DFT-LDA predicts that Fe2La2RuSi6Y (C2/m, No. 12) (remark: doubtful: it includes the strain energy of another functional's geometry) has a ΔH_mix relative to La2YFe3Si6 (C2/m) and La2YRu3Si6 (C2/m) of 0.875 meV/atom.
DFT-LDA predicts that FeLa2Ru2Si6Y (C2, No. 5) (remark: doubtful: it includes the strain energy of another functional's geometry) has a ΔH_mix relative to La2YFe3Si6 (C2/m) and La2YRu3Si6 (C2/m) of -1.794 meV/atom.